Q: What does AM05 give for PdNO2F6 in Cmmm (at 1.5 GPa)?
A: The DOS within ~0.2 eV of EF is 0.628 states/eV per atom, the spin polarization ratio near the Fermi energy is -61.06 % and the maximum local spin moment is 0.386 Bohr magnetons.